RPBE//r2SCAN+rVV10 predicts that the reaction O-GaMe2* + AcOH → O-GaMe(OAc)* + CH4 (co-reactant's ligand exchange; following O-H* + GaMe3 → O-GaMe2* + CH4; the grafted Ga is bonded to one O and one OH of the surface) on α-cristobalite SiO2(101) with 4.9 single silanols per nm² (1.63 nm² cell) (remark: not checked against measurements; includes a rearrangement of the surface) has an adsorption energy before reaction (negative if bound) of -0.42 eV. r2SCAN+rVV10 predicts that the reaction NH3(g) + C2H5* → NH2* + C2H6(g) (exchange with a surface group; the molecule's H atom bonds to the surface group's C atom, and the rest of the molecule stays on the surface) at a surface Ga atom on otherwise clean GaN(11$\bar{2}$0) surface (co-adsorbed H on an adjacent N, slab supercell with 1.14 nm² surface area per side) (remark: not checked against measurements) has an adsorption energy before reaction (negative if bound) of -1.92 eV, a reaction energy (from the separated reactants to the separated products) of 0.23 eV, a reaction energy (from the separated reactants to the separated products, at the best site found) of -0.60 eV, a reaction energy (from the separated reactants to the adsorbed products, before desorption) of -0.21 eV and a desorption energy of the gaseous product of 0.44 eV.